gas-phase dissociative ionization e⁻ + Hdmpd → CH3CCHC(CH2)CH3 + CH3⁺ + 2 e⁻, parent molecule: 2,4-dimethyl-1,3-pentadiene by r²SCAN-D4//ωB97X-D3(BJ) -> thermochemical threshold energy at 0 K 13.80 eV
the gas-phase ion-pair formation e⁻ + MgEt(NH2) → MgEt⁺ + NH2⁻ + e⁻ by PBE0-D3(BJ)//ωB97X-D3(BJ) (remark: not checked against measurements) -> thermochemical threshold energy at 0 K 9.31 eV
gas-phase dissociative electron attachment e⁻ + Si(NMe2)2(OMe) → Si(NMe2)2 + OCH3⁻ by ωB97M-V//ωB97X-D3(BJ) (remark: not checked against measurements) -> thermochemical threshold energy at 0 K 1.27 eV
Pb⁺ + H⁻ ion-pair channel in gas-phase electron–PbH collisions by ωB97M-V//ωB97X-D3(BJ) (remark: not checked against measurements) -> thermochemical threshold energy at 0 K 8.14 eV
gas-phase dissociative ionization e⁻ + PH2(OSiMe3) → PH2⁺ + OSiMe3 + 2 e⁻ by CCSD(T)//ωB97X-D3(BJ) (remark: not checked against measurements) -> thermochemical threshold energy at 0 K 13.78 eV
gas-phase ion-pair formation e⁻ + CF3COMe → CF3CO⁻ + CH3⁺ + e⁻, parent molecule: 1,1,1-trifluoroacetone by B2GP-PLYP-D3(BJ)//ωB97X-D3(BJ) (remark: not checked against measurements) -> thermochemical threshold energy at 0 K 12.02 eV
the gas-phase dissociative ionization e⁻ + In(allyl)Me2 → InMe2 + allyl⁺ + 2 e⁻ by CCSD(T)//ωB97X-D3(BJ) (remark: not checked against measurements) -> thermochemical threshold energy at 0 K 10.23 eV
gas-phase dissociative electron attachment e⁻ + SnMe3(SMe) → SnMe3⁻ + SMe by PBE0-D3(BJ)//ωB97X-D3(BJ) (remark: not checked against measurements) -> thermochemical threshold energy at 0 K 1.56 eV